Computed values

bixbyite indium oxide, zinc-titanium pair (Zn(In)–Ti(In)), charge +1, spin 1/2, on the In site with 6 O at a mean 2.19 Å and the In site with 6 O at a mean 2.19 Å, about C1 symmetry, nucleus: In with 6 O at 2.12 to 2.26 Å, 2.26 Å from the atom with the most spin; DD-PBE0 on HSE06 geometries (remark: a lower, rearranged state exists); quadrupole coupling eQVzz/h of ¹¹⁵In: 174 MHz; net spin on the atom (in its Voronoi cell): -0.005 electrons